Task: estimate the RPBE result for rhombohedral InGaAs2 (R-3m).
Answer: density of electronic states g(E) within roughly 0.2 eV on either side of the Fermi level 0.539 states/eV per atom

Q: What does PBE+D2 give for orthorhombic Co2FeAl (Cmmm) (remark: doubtful)?
A: The density of electronic states g(E) within roughly 0.2 eV on either side of the Fermi level is 0.312 states/eV per atom and the spin polarization near the Fermi level is 33.33 %.